Formula, Symmetry, Case, Functional, Remark, Result
Sr4MnPdO6, C2/m, -, DFT-HSE06, doubtful: the cell and its end members may not have kept one structure, alloy formation enthalpy from the Immm parent compounds Sr2MnO3 and Sr2PdO3 -11.70 meV/atom
Nb8Ag, I4/mmm, -, DFT-r2SCAN, -, V/N 18 Å³/atom
TlHfS2Cl, P21/m, "+3% uniaxial strain along [010], other dimensions held", DFT-PBEsol, -, strain energy E_s 6.074 meV/atom; longitudinal stress in uniaxial tension (+) or compression (−) 2.486 GPa
Ge3S4Te2, P-3m1, using the Hf3S4Te2 cell parameters, r2SCAN+rVV10, -, N(E) within ~0.2 eV of E_F 0.378 states/eV per atom
VRuCoPt, Pmmm, -, DFT-HSE06, -, computed energy band gap 0.0 eV
AlSiTe3, C2/m, +1.5% equibiaxial strain in (001), rVV10, without LO-TO splitting, highest-frequency Γ mode without LO–TO splitting 465 cm-1
SnSb3, Pmm2, -, DFT-r2SCAN, -, lattice constant a 4.300 Å; unit-cell parameter b 6.081 Å; c-axis lattice parameter 4.658 Å; volumetric mass density 6.599 g cm⁻³; mean NN distance 2.915 Å; average distance from Sb to its 6 nearest neighbors 3.140 Å
Ni6CoSb, P-6m2, -, DFT-HSE06, -, E_f -0.1 eV atom⁻¹
ordered Cs0.5Rb2.5AuBr2, C2/m, -1.5% equibiaxial strain in (001), DFT-PBEsol, -, lowest optical-branch frequency at the BZ center (negative for an imaginary mode) 32.37 cm-1; average ε_∞ 3.014; polarization-averaged long-wavelength refractive index 1.736
BNbO4, F-43m, +2% equibiaxial strain in (001), DFT-r2SCAN, -, "strain energy E_s 5.437 meV/atom; average in-plane normal stress (+ tensile, − compressive) 2.389 GPa"
InSbS4, I-4, -, DFT-PBEsol, -, lowest optical-branch frequency at the BZ center (negative for an imaginary mode) 57.22 cm-1; average ε_∞ 6.208; polarization-averaged long-wavelength refractive index 2.492
Na3WO3F3, R3, +1.2% uniaxial strain along [0001], DFT-PBEsol, -, strain energy E_s 0.319 meV/atom; longitudinal stress in uniaxial tension (+) or compression (−) 0.638 GPa
NaAgF6, R-3, -, M05-2X, -, computed energy band gap 7.3 eV
ordered In1.5Ga0.5S3, R3, -, DFT-r2SCAN, -, lowest optical-branch frequency at the BZ center (negative for an imaginary mode) 65.92 cm-1
NaAg2AlCl6, R3, -, DFT-r2SCAN, -, V/N 22 Å³/atom
BeHg3Te4, I-42m, -, DFT-PBEsol, doubtful: two programs disagree under PBEsol, computed energy band gap 0.1 eV